Computed values

1. Cs2SrSn2SeS3 in Cm: DFT-HSE06 highest zone-centre vibration of the computed cell 294.4 cm⁻¹, energy of mixing from Cs2SrSn2Se4 and Cs2SrSn2S4 in the C2/m structure 0.635 meV/atom
2. ScPO3 in R3m: r²SCAN+D3(BJ)-ATM highest zone-centre vibration of the computed cell 892.5 cm⁻¹
3. ordered Al0.25In0.75P0.5As0.25Sb0.25 in P1: DFT-HSE06 highest zone-centre vibration of the computed cell 407.5 cm⁻¹, energy of mixing from In4P2AsSb and Al4P2AsSb in the I-4 structure 3.243 meV/atom
4. γ-HAlO2 in Cmc2_1: rVV10 highest zone-centre vibration of the computed cell 3195 cm⁻¹